{"formula": "Ba2P7Cl", "sg": "P21/m", "xc": "r2SCAN+rVV10", "electrons per atom (filled shells, Ba 5p)": 6.0, "band centre from the valence band top (filled shells, Ba 5p) [eV]": -13.03, "electrons per atom (filled shells, P 3p)": 3.6, "electrons per atom (filled shells, Cl 3p)": 5.8, "band centre from the valence band top (filled shells, Cl 3p) [eV]": -3.49}